First-principles data

Calculations on tetragonal Zr₅Ge₂Te in I4/mcm with DFT (r2SCAN) yield a 4d orbital population per Zr atom (occupied states) of 3.2, an occupied Zr 4d band center relative to the Fermi level of -1.67 eV, a 4s orbital population per Ge atom (occupied states) of 1.3, an occupied Ge 4s band center relative to the Fermi level of -8.97 eV, a 4p orbital population per Ge atom (occupied states) of 3.0 and an occupied Ge 4p band center relative to the Fermi level of -2.88 eV.
Calculations on hexagonal Sc₂GeTe in P6₃/mmc with DFT (r2SCAN) yield a modulus of rigidity of 46.5 GPa, an E of 115 GPa, a ν of 0.24, a theoretical density of 5.14 g cm⁻³, a bulk modulus of 73.4 GPa and a universal anisotropy index A^U of 0.18.